* homogeneous gas reaction in which CuI and SiH(CH₃)₃ swap ligands to yield CuH and SiI(CH₃)₃: collision-limit rate theory on ωB97M-V//ωB97X-D3(BJ) (remark: not checked against measurements; no saddle was found, and the real rate may be far lower) upper-bound log₁₀[k∞(100 °C)/(cm³ molec⁻¹ s⁻¹)] -18.9, upper-bound log₁₀[k∞(200 °C)/(cm³ molec⁻¹ s⁻¹)] -16.9, upper-bound log₁₀[k∞(300 °C)/(cm³ molec⁻¹ s⁻¹)] -15.6, upper-bound log₁₀[k∞(400 °C)/(cm³ molec⁻¹ s⁻¹)] -14.7
* adsorbate-free m-HfO₂(001), etch step *HfBr + HBr(g) → *HfBr-Br + H (on 1 O), where Br is shared with Hf (HBr splitting its H-Br bond; once the site has reacted with 1 HBr), A = 1.06 nm² per surface cell: rev-vdW-DF2//r²SCAN+rVV10 (remark: not checked against measurements; the surface is metastable, as it has a lower form) energy of adsorption before the reaction step (negative if bound) -0.42 eV, product energy with respect to the separated reactants -0.91 eV
* Al₂O₃ on InGaZn₄O₇ (both amorphous), O atom (bonded to 2 Ga at 1.89 to 1.99 Å, 1 Al at 1.93 Å and 1 Zn at 2.16 Å; 3.0 Å from the defect's centre; 0.9 Å into the amorphous InGaZn4O7 from the interface) at an O vacancy with added F (charge +1; 0.3 Å into the amorphous Al2O3 from the interface) in a stack: PBEsol ΔSCF on HSE06 geometries (remark: atoms' shifts narrowly missed their lab check; one small model of the interface) O 1s core-level shift relative to the same atom in the defect-free structure 0.71 eV, initial-state contribution to the O 1s core-level shift relative to the same atom without the defect 0.72 eV, final-state contribution to the O 1s core-level shift relative to the same atom without the defect -0.01 eV
* an O vacancy with added S near the interface of amorphous HfO2 on amorphous InGaZn4O7, 0.6 Å into the amorphous InGaZn4O7 from interface 1: TASK (remark: one site in one model; shallow levels aren't counted; the passivant doesn't stay bonded at the defect; includes a wider rearrangement of the stack; a more oxidized form may be more stable; a charge that is stable in HSE06 wasn't tried in r2SCAN) stable charge state at the VBM of amorphous InGaZn₄O₇ 6 e
* adlayer of Me-amd on Al/Cu-terminated η2-CuAl(001) (axes b < c < a), 1.48 nm² cell, Me-amd: N,N'-dimethylacetamidinate: optB88-vdW//rev-vdW-DF2 (remark: not checked against measurements; a forced packing, past saturation) mean energy of formation per adspecies at a surface density of 4.1 nm⁻², relative to CH₄(g), NH₃(g) and H₂(g) 2.83 eV
* hexagonal VSi₂ in P6₂22, He interstitial (Heᵢ), lowest-energy site, He coordinated by 1 V and 2 Si, relative to He gas: r2SCAN (remark: not checked against measurements) heat of solution without zero-point correction 5.23 eV, E_sol (with ZPE) 5.35 eV
* cubic Y₂O₃, complex of N at the O position and Ca at the Y position (N_O–Ca_Y), charge +1, spin 1/2, on the Y site with 6 O at a mean 2.28 Å, about C1 symmetry, nucleus: Y with 5 O at 2.21 to 2.33 Å and 1 N at 2.61 Å, 2.61 Å from the atom with the most spin: r²SCAN on HSE06 geometries ∫(ρ↑ − ρ↓) dV over the atom's Voronoi cell 0.015 electrons
* a-GaZnO (Ga:Zn = 1:1), O atom (bonded to 2 Ga and 1 Zn; 2.53 Å from the defect) at an O vacancy (charge 0; the missing O was bonded to 1 Ga and 3 Zn; nearest metals Zn at 1.5 Å, Zn at 1.6 Å, Zn at 1.9 Å, Ga at 1.9 Å and Zn at 3.7 Å): r2SCAN (remark: not checked against measurements; a learned potential made the glass; with the core hole its sign may differ) O 1s BE shift (initial state only) vs. mean O BE of the defect-free film -0.15 eV, initial-state chemical shift of the O 1s XPS binding energy from the same atom's defect-free value 0.37 eV
* ferroelectric t-PbZr₀.₅Ti₀.₅O₃(001) (P4mm) between (001)-oriented nickel plates with no voltage across them, 16 cation planes thick, ending in (Zr,Ti)O2 below and PbO above, ordered alloy, fcc Ni strained to fit the film, single domain, polarized away from the top interface, at the interface that the polarization points toward: r²SCAN+rVV10 (remark: not checked against measurements; an interface reacted) film–electrode spacing, measured from the outermost cations to the first electrode plane 1.91 angstrom, Δz_buckling (first electrode layer) 0.58 angstrom, electrode Bader charge (half nearest the interface) -0.19 e/nm², mean magnetic moment in the electrode's first plane 0.68 μB, average Bader charge per O atom in the film's outermost O layer -1.26 e, greatest out-of-plane protrusion of the film's O atoms past its interfacial cation layer -0.21 angstrom
* wurtzite GaN, La at the Ga position (La_Ga), neutral charge state: r²SCAN + T-matrix (remark: not checked against measurements) lowest phonon resonance frequency (sharp or broad resonance) in the scattering phase shifts 2.6 THz
* B adatom on Ir(211) precovered with 14.6 F atoms per nm², lateral cell area: 1.09 nm²: rev-vdW-DF2 (remark: the layer rearranges into a lower form than its reference; an adsorbed state may be short-lived; the layer has a lower arrangement that the search missed) net QTAIM charge on the adsorbate 0.41 e, adsorption-induced work function shift Δφ 0.07 eV
* rutile (101) TiO₂/GeO₂ SL, alternating 2 and 2 cation planes, zero stress, space group P21/c, ideal rutile axes: PBEsol on r²SCAN+rVV10 geometries (remark: not checked against measurements) mean Ti Born charge Z* parallel to a 5.43 e, average Z*bb(Ti) 5.86 e, mean Born effective charge Z*cc of Ti 5.97 e, mean Ge Born charge Z* parallel to a 4.43 e, average Z*bb(Ge) 4.32 e, mean Born effective charge Z*cc of Ge 5.32 e
* fluorine-passivated α-Al₂O₃(0001) with 15.3 fluorine atoms per nm², ligand transfer F* + Si(CH3)3(OCH3) → OCH3* + SiF(CH3)3, which hands OCH3 to a top Al atom (originally bonded to 3 O and 3 F), A = 1.37 nm² per surface cell: rev-vdW-DF2//r²SCAN+rVV10 (remark: not checked against measurements; a surface atom is also pulled from its site) final-state energy before desorption, relative to the separated reactants 1.19 eV
* HfO₂ in the tetragonal P42/nmc phase with 12.5% lanthanum and 6.25% molybdenum substitution on the cation sublattice, zero stress, one Hf₂₆La₄Mo₂O₆₄ special quasirandom structure (SQS): HSE06 (remark: not checked against measurements; the tetragonal cell is distorted, and is tetragonal only on average) minimum pseudocubic lattice parameter 5.143 angstrom, intermediate pseudocubic lattice constant 5.145 angstrom, pseudocubic long-axis length 5.334 angstrom
* ZrO₂ on Al₂O₃ (both amorphous), O atom (bonded to 2 Al at 1.79 to 1.98 Å and 1 Zr at 2.04 Å; 4.8 Å from the defect's centre; 0.2 Å into the amorphous Al2O3 from the interface) at an O vacancy (charge 0; 0.9 Å into the amorphous Al2O3 from the interface) in a stack: HSE06 ΔSCF (remark: atoms' shifts narrowly missed their lab check; one small model of the interface; includes a wider rearrangement of the stack) O 1s core-level shift relative to the same atom in the defect-free structure 0.15 eV
* hexagonal TaB₂ in P6/mmm, Ge diffusing interstitially: r2SCAN Ge magnetic moment in the lowest-energy configuration 0 μ_B, ΔV_rel (ground state) 23.5 Å³, minimum Ge-B distance in the ground state 1.97 angstrom
* acetylacetone (enol) adsorbed on Pt(111), with a quarter layer of O in fcc hollows (2×2), adsorbed without dissociation, 0.94/nm²: r²SCAN+rVV10 (remark: a bond of the surface opens) net atoms-in-molecules (Bader) charge on the adsorbate 0.58 e, ΔWF on adsorption -0.78 eV
* near-interface O vacancy in Al₂SiO₅/GaN(0001), GaN(0001)/a-Al₂SiO₅, Ga face, interface 1, 2.6 Å into a-Al₂SiO₅, site coordinated by 2 Si, Fermi energy at the GaN valence-band edge, vs. O₂ molecules: HSE06 (remark: one site in one model; a nearby site is lower; a lower state of another sort isn't counted; not checked against measurements) ΔEf, charge state 0 5.49 eV
* InAl3As4 in P-43m, Pt on Al's site, an ordered alloy: r2SCAN QTAIM charge of the Pt atom with the defect in the +1 charge state -0.31 e, QTAIM charge of the Pt atom with the defect in the -2 charge state -0.45 e
* amorphous Ga-Zn oxide (Ga:Zn = 5:1), O atom (bonded to 3 Ga; 3.89 Å from the defect) at an O vacancy (charge +2; the missing O was bonded to 3 Ga; nearest metals Ga at 1.5 Å, Ga at 2.0 Å, Ga at 2.8 Å, Ga at 3.0 Å and Ga at 3.4 Å): HSE06 on r²SCAN geometries (remark: such values missed their lab check; a learned potential made the glass) ¹⁷O C_Q 5.27 MHz
* C(100)-(2×1):H diamond, one H per dimer atom, loaded with 3.0 adsorbed HCl per nm², A = 1.01 nm² per surface cell: r²SCAN+rVV10 (remark: a rebuilt layer, which a real surface needn't reach) mean Bader charge of added H bonded to 1 Cl 0.34 e, d(H-Cl), mean for added H bonded to 1 Cl 1.303 angstrom
* Mo on the Ni site at the (101) twin boundary in MnP-type NiSi, solute coverage 0.99 atoms/nm²: PBEsol + Landauer transport (remark: the same calculation in r2SCAN missed its lab check on pure metals' clean boundaries; a lower structure may exist; what a magnetic solute adds depends strongly on the functional; the functionals differ on the solute's moment; may not be converged; its magnetic state is unsure) ΔγGB (specific resistance change from the clean GB) 0.12 fΩ m², ASR (area-specific resistance) 1.73 fΩ m², mean probability of electron backscattering at the interface 52.2 %, conductance per area from the Landauer formula 0.3020 ×10¹⁵ S/m²
* Co(CH₂CHCH₂)(CO)₃* → Co(CH₂CHCH₂)(CO)₂* + CO* over CoSi(100) terminated by Co and Si, CH₂CHCH₂ precoverage 2.6 nm⁻², lateral cell area: 1.56 nm²: harmonic transition-state theory on r²SCAN+rVV10//rev-vdW-DF2 (remark: the same calculation in rev-vdW-DF2 missed its lab check on clean surfaces' barriers; the barrier may be too high, as the path starts above the reactants' lowest state; any barrier to entering the layer is left out; the slab's lower magnetic state isn't used; may be too fast, as any rise to the separated fragments isn't counted) common logarithm of the reaction probability per surface collision from the gas phase at 300 °C, layer blocking not included -0.1
* hexagonal InN, Hf at the In position (Hf_In), q = +1: r2SCAN Hf–N distance to the 4 nearest N neighbors 2.07 angstrom, Hf–N stretching force constant for the 4 nearest N neighbors 11.9 eV/Å²
* Ti in P63/mmc, open step along [1-100] on the (0001) surface, unreconstructed, one layer high: r²SCAN+rVV10 on rescaled PBEsol geometries (remark: this method missed its lab check; run without spin, though a magnetic state lies lower) β/βcp, with βcp the energy per length of the close-packed steps (A and B in turn) 1.19, isolated-ledge energy per unit length extrapolated from vicinal surfaces with 2.9–8.0 Å wide terraces 86.9 meV/Å
* a-InGaO (In:Ga = 3:1), O atom (bonded to 2 In and 1 Ga; to 1 In and 2 Ga without the defect; 2.75 Å from the defect) at an O vacancy holding one H (charge -1; as H on metal; the missing O was bonded to 2 In and 2 Ga; nearest metals Ga at 1.8 Å, In at 2.3 Å, In at 2.6 Å, Ga at 3.4 Å and Ga at 3.5 Å): r2SCAN (remark: such values missed their lab check; a learned potential made the glass; the structure isn't a minimum in HSE06; it may ionize in a larger cell; metals trap two of the electrons, and in HSE06 such forms are almost never as stable as charge +1; includes a lasting rearrangement of the glass) ¹⁷O C_Q 5.64 MHz, η (EFG) 0.86
* amorphous InGaZnO4 of low density (5.24 g/cm³), O atom (neighbours Ga at 1.84 Å (which has 4 O), Zn at 1.99 Å (4 O), In at 2.11 Å (5 O), In at 2.61 Å (4 O); 3.28 Å from the defect) at an O vacancy with one H 2.6 Å away (charge -1; as H on metal; the missing O was bonded to 2 In and 2 Zn; the metals nearest to the vacant site are In at 1.6 Å, In at 2.0 Å, Zn at 2.2 Å, Zn at 2.3 Å and Ga at 3.4 Å): r2SCAN (remark: not checked against measurements; a learned potential made the glass; metals trap two of the electrons, and in HSE06 such forms are almost never as stable as charge +1; without the cell's charged background, about 0.2 eV higher per unit of positive charge; with the core hole its sign may differ) O 1s BE shift (initial state only) vs. mean O BE of the defect-free film -0.35 eV, initial-state chemical shift of the O 1s XPS binding energy from the same atom's defect-free value -0.44 eV
* α-cristobalite SiO₂ (101) with silanol number αOH = 4.9 nm⁻² (single silanols), S atom (in HNiS; bonded to H and Ni; accepting an H bond from O) of the adsorbed product of the step O-Ni(C5H5)* + H2S → O-Ni(SH)* + CpH (earlier: NiCp2 binds at O-H and loses Cp as CpH), adsorbed at a surface density of 0.61 × 10¹⁴ per cm²: HSE06 ΔSCF on r²SCAN+rVV10 geometries (remark: its lab check passed, but had no case like this; the product may have lower forms) S 2p3/2 core ionization energy (relative to the vacuum level of the surface with no adsorbate, calibrated using one experimental peak) 168.57 eV
* wurtzite Zn₀.₆₇Mg₀.₃₃O:Ga with 4.17% cation-site substitution and 2.08% of cation sites vacant for charge compensation, zero pressure, one Zn₂₉Mg₁₆Ga₂O₄₈ SQS, single-domain state: HSE06 (remark: not checked against measurements) C11 201 GPa, C12 108 GPa, C13 94 GPa, C33 183 GPa, C44 46 GPa
* amorphous In-Ga oxide (In:Ga = 1:2), Ga atom (bonded to 4 O; 2.34 Å from the defect) at interstitial H (charge +1; as a hydroxyl; nearest metals Ga at 2.3 Å, Ga at 2.5 Å, Ga at 2.6 Å, In at 2.8 Å and In at 2.9 Å): HSE06 on r²SCAN geometries (remark: such values missed their lab check; a learned potential made the glass) ⁷¹Ga NMR quadrupolar coupling parameter C_Q 27.8 MHz
* aqueous cleavage of the Si-O bond of Si-OH at a corner of the cube Si8O12, whose other corners bear H (a cluster model of SiO2) by OH⁻, extra explicit waters: 3, etchant: 1 M, mechanism: associative: PBE0-D3(BJ)/SMD//B3LYP-D4 (remark: this method missed its lab check) Gibbs free energy of the reactant complex relative to the separated reactants at 25 °C -16.8 kJ mol⁻¹, Gibbs free energy of the first transition state (Si-O bond formation and H transfer) relative to the separated reactants at 25 °C 52.1 kJ mol⁻¹, G_rel of the intermediate (adduct, 25 °C, separated reactants as reference) 14.0 kJ mol⁻¹, Gibbs free energy ΔG at 25 °C of the second transition state, in which the Si–O bond breaks and H is transferred, referenced to infinitely separated reactants 52.1 kJ mol⁻¹, Gibbs free energy of the product complex relative to the separated reactants at 25 °C -16.3 kJ mol⁻¹
* hexagonal AlN in P6₃mc, selenium on the nitrogen sublattice at a threading screw dislocation with b = [0001], pure screw, b = [0001] along its own line, minimum-energy core found, single defect in a cell 10.0 Å long along the line: r2SCAN (remark: this method missed its lab check in Si) Eb to the dislocation (Eb > 0 attractive), EF − E_VBM = 1.18 eV 4.15 eV, Eb to the dislocation (Eb > 0 attractive), EF − E_VBM = 3.33 eV 4.19 eV